With GGA-PBE, we obtain for Ti$_3$SnO$_8$ [C2/m, #12] (+2.4% biaxial strain in the (001) plane, other dimensions held) an electron band mass of 0.72 m0.

With LDA, we obtain for PbCdSSe [Pmm2, #25] an electron band mass of 0.41 m0.

Calculations on ordered Zr$_{0.5}$Ti$_{0.5}$O$_2$ [C2/m, #12] (+2.4% uniaxial strain along [010], other dimensions held) with GGA-PBE yield an electron band mass of 2.27 m0.

With GFN1-xTB (tight binding), we obtain for ordered Ge$_{0.5}$Si$_{2.5}$N$_4$ [Pm, #6] (+1.2% biaxial strain in the (010) plane) an electron band mass of 0.90 m0.

With r2SCAN+D4, we obtain for ordered GaSe$_{0.5}$S$_{0.5}$ [P6$_3$mc, #186] (-1% biaxial strain in the (0001) plane) an electron band mass of 0.50 m0.

Calculations on Ta$_2$O$_5$ [Pmmn, #59] (+1.5% biaxial strain in the (100) plane) with GGA-PBE (remark: doubtful) yield an electron band mass of 0.52 m0.

Calculations on SnHfO2S [P4/mmm] with AM05 yield an electron band mass of 0.12 m0.

With GGA-PBE, we obtain for Ge$_3$N$_4$ [I-43d, #220] an electron band mass of 0.20 m0.

Calculations on BaSrHfSnO6 [P4/nmm] with GGA-PBEsol yield an electron band mass of 0.31 m0.

Calculations on a sheet of Sb2Ge3O9 (+1% uniaxial strain in its plane, at right angles to a shortest lattice vector) with LDA yield an electron band mass of 5.48 m0.

Experimentally, unstrained In2O3 (Ia-3) has an electron mass of 0.3 m_e (crystalline). With GGA-PBEsol, we obtain for In$_2$O$_3$ [Pbcn, #60] (-1.2% uniaxial strain along [001]) an electron band mass of 0.14 m0.

Calculations on ordered Ge$_{0.5}$Si$_{0.5}$C [P-4m2, #115] (-0.75% biaxial strain in the (001) plane) with GLLB-SC yield an electron band mass of 0.31 m0.

Calculations on Ba$_2$ScNbO$_6$ [P4/mmm, #123] (+3% uniaxial strain along [110]) with revTPSS (remark: doubtful) yield an electron band mass of 0.43 m0.

Calculations on MgZn3O4 [Pmm2] (+1.6% uniaxial strain along [100]) with PBE+U yield an electron band mass of 0.25 m0.

Calculations on ordered Sn$_{0.5}$Si$_{0.5}$O$_2$ [P6$_3$mc, #186] with GGA-PBEsol yield an electron band mass of 0.48 m0.

Calculations on W2Mo2S3Se5 [Cm] (+2% biaxial strain in the (100) plane, other dimensions held) with GFN1-xTB (tight binding) yield an electron band mass of 0.72 m0.